Simulation summary

At the HSE06 level, molybdenum(IV) telluride (No. 160) shows a calculated monolayer bandgap E_g of 1.51 eV.
According to r²SCAN with HSE06 band edges, the Al_{Hf} defect in scheelite-type hafnium germanate has an unpaired electron number in the q = +3 state of 0.00, an unpaired electron number in the q = +2 state of 1, an unpaired electron number in the q = +1 state of 0.00, an unpaired electron number in the q = 0 state of 1 and an unpaired electron number in the q = -1 state of 0.00.
At the r2SCAN level, a neutral Mn vacancy in Mn3Sn2 (Pnma) (site 4c at 0.09 0.25 0.12, Mn-rich) shows an unrelaxed defect formation energy of 0.39 eV and a change in net magnetic moment of -2.5 Bohr magnetons.
According to r2SCAN, N on Se's site in 2H-WSe2 (P63/mmc) (remark: at or just beyond a band edge in HSE06) has an E(+/0) - E_VBM of -0.10 eV.
According to r2SCAN, a (010)-oriented surface of gadolinium orthoaluminate perovskite (No. 62) (terminated by a half-occupied layer of GdO, with O beneath) has a surface energy σ of 2.28 J/m^2.
According to r²SCAN with HSE06 band edges, the Mg_{Si} defect in diamond cubic elemental silicon (remark: further charges may be stable) has a 300 K emission peak width (FWHM) for capture of a VBM hole by the -1 charge state of 0.19 eV.
According to r2SCAN, a (010)-oriented surface of GSO (gadolinium orthosilicate) (O-terminated, with GdO beneath) has a calculated surface gap of 4.16 eV.
At the r²SCAN+rVV10 level, TlUBr₆ (No. 9) shows an E_f of -1.32 eV per atom.
According to r2SCAN, the (001) surface of Pt5GaP (P4/mmm) (ending in half a plane of P over 2 Pt) has a vacuum work function of 5.62 eV.
At the r²SCAN+rVV10 on a learned potential's paths level, S migration by the interstitial mechanism in CdGaSbS (R3m) (path: the easiest) shows a diffusion barrier of 0.47 eV.
At the r²SCAN+rVV10 level, IrWTe4 (Cm) shows a layer exfoliation energy of 22.8 meV/Å^2, an energy of exfoliation of 90 meV per atom and a vacuum level difference between the two sides of the monolayer of 0.08 eV.
At the r2SCAN level, a self-trapped hole polaron in Cu₂GaAlSe₂S₂ (No. 5) (remark: no self-trapped carrier was found) shows a polaron stabilization energy of 0.00 eV.
At the r²SCAN+rVV10 with HSE06 band edges level, interstitial S in Cd5TeS4 (I-4m2) shows an unpaired electron number in the q = +2 state of 0.00, an unpaired electron number in the q = +1 state of 1 and an unpaired electron number in the q = 0 state of 0.00.
At the r²SCAN with HSE06 band edges level, the V_{B} defect in Pr₂MoB₂O₉ (No. 2) (2i site at (0.24, 0.75, 0.84), under the growth conditions most favorable for the defect) (remark: further charges may be stable) shows a formation energy with the Fermi level at midgap of 3.63 eV.
At the r2SCAN level, a (001)-oriented surface of LaCuMnSe₃ (No. 11) (Se-terminated, with MnSe beneath) shows a mean of the two principal surface stresses (tension positive) of 2.1 N/m.
According to HSE06, the v_{V} defect in columbite-type magnesium metavanadate has an E(+/0) - E_VBM of 0.48 eV, an E_CBM - E(+/0) of 3.09 eV, an E(0/−) - E_VBM of 2.24 eV, an E_CBM - E(0/−) of 1.32 eV, an E(−/2−) - E_VBM of 2.37 eV and an E_CBM - E(−/2−) of 1.19 eV.
At the r2SCAN level, the (100) surface of TmNiBi (F-43m) (ending in TmBi over Ni, from the bulk band edges) (remark: 4f levels left out) shows an ionization energy of 3.37 eV.
At the r²SCAN with HSE06 band edges level, the Oᵢ defect in zincite (zinc monoxide) (in the growth regime where the defect forms most readily) (remark: further charges may be stable) shows a formation energy at the VBM for charge state 0 of 2.96 eV, a formation energy at the VBM for charge state -1 of 5.61 eV and a formation energy at the VBM for charge state -2 of 7.90 eV.
According to HSE06, the Pr_{Ba} defect in BaGa₄O₇ (No. 31) (remark: 4f levels left out) has an E(+/0) - E_VBM of 4.55 eV and an E_CBM - E(+/0) of 0.03 eV.
At the r²SCAN with HSE06 band edges level, Cu₂InGaS₄ (No. 82) shows a p-type pinning level above the valence band edge of -0.17 eV and an n-type doping limit (E_CBM − E_F) of 0.20 eV.
According to HSE06, a vanadium substitutional on Ca in CaAs₂O₆ (No. 162) (remark: further charges may be stable) has an E(3+/2+) - E_VBM of 1.16 eV, an E_CBM - E(3+/2+) of 4.55 eV, an E(2+/+) - E_VBM of 1.73 eV, an E_CBM - E(2+/+) of 3.98 eV, an E(+/0) - E_VBM of 2.91 eV and an E_CBM - E(+/0) of 2.80 eV.
At the r²SCAN+U level, a neutral Co vacancy in Sr2CoTeO6 (P21/c) (Co-rich) shows a formation energy E_f of 4.04 eV.
According to r2SCAN, Ba₄In₆O₁₃ (No. 45) has an E_f of -2.20 eV per atom.
At the r2SCAN level, a (111)-oriented surface of Co₃Ni (No. 221) (Co₃Ni-terminated, with Co₃Ni beneath) shows a mean of the two principal surface stresses (tension positive) of 2.2 N/m.